DFT results

[r2SCAN+rVV10] AcNbO4 (I41/a): bulk elastic modulus = 113 GPa